Crystal & Space group & Method & Total magnetic moment per atom [μB/atom] \\
\hline
RaYPd$_{4}$Ge$_{2}$Si$_{2}$ & P4/mmm & r2SCAN & 0.0 \\
CsNi$_{5}$Ge$_{3}$ & P4/mmm & r2SCAN+rVV10 & 0.0 \\